crystal	space group	case	functional	remark	formation energy [eV]
intermetallic RuNiCu	P3m1	neutral Ni-site vacancy (V$_\text{Ni}$), vs. pure elements, 27 atoms/cell	HSE06	doubtful: it includes the strain energy of another functional's geometry	1.55